First-principles data

With rev-vdW-DF2, we obtain for Hf(OiPr)4 adsorbed on Ru(0001), with a quarter layer of O in hcp hollows (2×2) (coverage 0.57 per nm², intact) a shortest Hf_ads–Ru_surf bond distance of 2.80 angstrom.